Simulation summary

PBE+D3 gives rhombohedral ordered Cd₀.₇₅Zn₀.₂₅S₀.₅Se₀.₅(112̄0) surface (No. 160) (8.2 Å thick film) an electron affinity χ of 4.01 eV.
LDA predicts that the (100) surface of NaN3 (C2/m) (11.8 Å film) has an electron affinity χ of 1.76 eV.
PBEsol gives zinc-blende CdO(110) surface (9.1 Å thick film) an electron affinity χ of 5.16 eV.
PBEsol predicts that a sheet of Pt4S4Te3Se (remark: doubtful) has an electron affinity χ of 5.22 eV.